Calculated properties

Compound & Case & Functional & Remark & Result \\
\hline
gas-phase ligand exchange NbH3Cp2 + Zn(C2H5)2 → NbH2(C2H5)Cp2 + ZnH(C2H5) & - & PW6B95-D3(BJ)//ωB97X-D3(BJ) & not checked against measurements & enthalpic barrier at 298 K from infinitely separated reactants along the singlet reaction path 116.9 kJ mol⁻¹ \\
metathesis reaction Ta(CH$_3$)$_3$Cl$_2$(g) + SiH$_3$N(CH$_3$)$_2$(g) → Ta(N(CH$_3$)$_2$)(CH$_3$)$_3$Cl(g) + SiH$_3$Cl(g) & - & r2SCAN-D4//ωB97X-D3(BJ) & not checked against measurements & enthalpic barrier at 298 K from infinitely separated reactants along the singlet reaction path 72.7 kJ mol⁻¹ \\
gas-phase formation of BCl(OH)$_2$ and HCl from BCl$_2$OH and H$_2$O by protonolysis & - & ωB97M-V//ωB97X-D3(BJ) & this method missed its lab check on activation energies & enthalpic barrier at 298 K from infinitely separated reactants along the singlet reaction path 41.4 kJ mol⁻¹ \\
protonolysis channel of the gas-phase Rh(CH$_2$CHCH$_2$)(CO)$_2$ + CH$_3$C(O)OH reaction leading to Rh(CH$_3$C(O)O)(CO)$_2$ + CH$_3$CHCH$_2$ & - & r2SCAN-D4//ωB97X-D3(BJ) & the same calculation in ωB97M-V missed its lab check on activation energies; part of the path wasn't followed, so the barrier may be higher & enthalpic barrier at 298 K from infinitely separated reactants along the singlet reaction path 35.4 kJ mol⁻¹ \\
abstraction reaction ZrF$_4$ + SiCl$_3$ → ZrF$_3$ + SiCl$_3$F in the gas phase & - & ωB97M-V//ωB97X-D3(BJ) & this method missed its lab check on activation energies & doublet TS enthalpy relative to isolated reactants (T = 298 K) 13.7 kJ mol⁻¹ \\
gas-phase silyl group transfer between CuI and Si$_2$Cl$_6$ producing Cu(SiCl$_3$) and SiCl$_3$I & - & PBE0-D3(BJ)//ωB97X-D3(BJ) & not checked against measurements; the saddle lies below the separated products & enthalpic barrier at 298 K from infinitely separated reactants along the singlet reaction path 4.6 kJ mol⁻¹ \\
abstraction reaction Al(C$_2$H$_5$)$_3$ + CF$_3$ → Al(C$_2$H$_4$)(C$_2$H$_5$)$_2$ + CHF$_3$ in the gas phase & - & PBE0-D3(BJ)//ωB97X-D3(BJ) & the same calculation in ωB97M-V missed its lab check on activation energies & doublet TS enthalpy relative to isolated reactants (T = 298 K) 4.5 kJ mol⁻¹ \\
gas-phase silylation Hf(N(CH3)2)3Cp + SiH4 → Hf(N(CH3)2)2(SiH3)Cp + HN(CH3)2 & - & ωB97M-V//ωB97X-D3(BJ) & not checked against measurements & enthalpic barrier at 298 K from infinitely separated reactants along the singlet reaction path 116.0 kJ mol⁻¹ \\
gas-phase reaction Hf(MeCp)2(CH3)2 + Si(OH)(CH3)(OSiH3)2 → Hf(OSi(CH3)(OSiH3)2)(MeCp)2(CH3) + CH4 & second reactant: a molecular model of a silanol beside a methyl; surface modeled: a low-k organosilicate & r2SCAN-D4//ωB97X-D3(BJ) & not checked against measurements & enthalpic barrier at 298 K from infinitely separated reactants along the singlet reaction path -3.0 kJ mol⁻¹ \\
metathesis reaction SiH$_3$F + BH$_3$ → SiH$_4$ + BH$_2$F in the gas phase & - & CCSD(T)//ωB97X-D3(BJ) & not checked against measurements & enthalpic barrier at 298 K from infinitely separated reactants along the singlet reaction path 55.4 kJ mol⁻¹ \\
protonolysis channel of the gas-phase MoBr$_4$ + HN(CH$_3$)$_2$ reaction leading to Mo(N(CH$_3$)$_2$)Br$_3$ + HBr & - & ωB97M-V//ωB97X-D3(BJ) & this method missed its lab check on activation energies & ΔH‡(298 K) relative to separated reactants on the triplet surface 29.4 kJ mol⁻¹ \\
the gas-phase protolysis Pt(CH3O)2F4 + CH3OH → Pt(CH3O)3F3 + HF & - & ωB97M-V//ωB97X-D3(BJ) & this method missed its lab check on activation energies; strong spin-orbit coupling is left out & ΔH‡(298 K) relative to separated reactants on the triplet surface 49.0 kJ mol⁻¹ \\